DFT results

According to r2SCAN, crystalline Ir₃Ta/a-HfSiO₄, with 7 O/nm² at the interface (remark: a learned potential made the glass; this method failed its lab check) has an effective work function of 5.560 eV.
At the r2SCAN level, crystalline AlHf/a-HfSiO₄, with 4.5 O/nm² at the interface (remark: a learned potential made the glass; this method failed its lab check) shows an effective work function of 3.786 eV.
According to r2SCAN, largely disordered Lu3Nb on amorphous ZrO2 (remark: a learned potential made the glass; this method failed its lab check) has an effective work function of 3.466 eV.
At the r2SCAN level, crystalline Ru₃Pt/a-Al₂O₃, with 7 O/nm² at the interface (remark: a learned potential made the glass; this method failed its lab check) shows an effective work function of 6.467 eV.
According to r2SCAN, largely disordered CrHf on amorphous HfO2 (remark: a learned potential made the glass; this method failed its lab check) has an effective work function of 3.516 eV.
At the r2SCAN level, crystalline TaWN₂/a-Al₂O₃, with 2 O/nm² at the interface (remark: a learned potential made the glass; this method failed its lab check) shows an effective work function of 5.365 eV.
At the r2SCAN level, CrTi/a-HfO₂ (remark: a learned potential made the glass; this method failed a lab check: effective work function on HfO₂) shows an effective work function of 3.619 eV.
According to r2SCAN, Fe3Ca on amorphous ZrO2 (remark: a learned potential made the glass; this method failed a lab check: effective work function on HfO₂) has an effective work function of 3.534 eV.
According to r2SCAN, largely disordered Tl3Ta on amorphous HfSiO4 (remark: a learned potential made the glass; this method failed its lab check) has an effective work function of 4.111 eV.
At the r2SCAN level, crystalline IrRu/a-HfSiO₄ (remark: a learned potential made the glass; this method failed its lab check) shows an effective work function of 5.166 eV.
According to r2SCAN, crystalline AlMo/a-HfSiO₄, with 7 O/nm² at the interface (remark: a learned potential made the glass; this method failed its lab check) has an effective work function of 4.138 eV.
According to r2SCAN, Mg₃Nb/a-SiO₂ (remark: a learned potential made the glass) has an effective work function of 3.396 eV and a metal work function after separation from the dielectric of 3.308 eV.
At the r2SCAN level, IrNi on amorphous Al2O3 (remark: a learned potential made the glass; this method failed a lab check: effective work function on HfO₂) shows an effective work function of 4.558 eV.
According to r2SCAN, W₃Rh/a-HfSiO₄ (remark: a learned potential made the glass; this method failed a lab check: effective work function on HfO₂) has an effective work function of 4.554 eV.
According to r2SCAN, Mo3Cu on amorphous SiO2 (remark: a learned potential made the glass) has an effective work function of 3.887 eV, a metal work function after separation from the dielectric of 4.128 eV and a work per unit area to separate the interface without relaxation of 1.101 J/m2.
According to r2SCAN, Sc₃Nb/a-HfO₂ (remark: a learned potential made the glass; this method failed a lab check: effective work function on HfO₂) has an effective work function of 3.342 eV.